formula, system, method, remark, result
"fluorinated α-Al2O3(0001), with 5.1 terminal F and 5.1 bridging F per nm²", "recoil ejection of Al from the surface, kick along the outward normal to the Al atom, which has 5 Al-O and 1 Al-F bonds to the surface and lies 3.24 Å below the highest atom, 1.37 nm² cell at 0 K, one trajectory after a recoil of 24.94 eV", r2SCAN molecular dynamics, -, atomic-sphere magnetic moment of the Al at t = 78.66 fs 0.00 μ_B; atomic-sphere magnetic moment of the Al at t = 87.36 fs 0.00 μ_B
Rh on Pt's site beside a vacancy of Se in free-standing monolayer 1T-PtSe2, -, rev-vdW-DF2, depends on the cell's size; not checked against measurements, "formation energy when neutral (from fcc Rh, fcc Pt and solid Se) 2.02 eV"